formula & symmetry & system & theory & ΔE_sub [eV] \\
\hline
hafnium triselenide & P21/m, No. 11 & Ge_{Se} (site 1 of 3), 1-in-24 replacement & r2SCAN+rVV10 & 1.83 \\
Sr2RuGa6 & P-3 & In substituting for Ga, 1 in 18 & GGA-PBEsol & 0.31 \\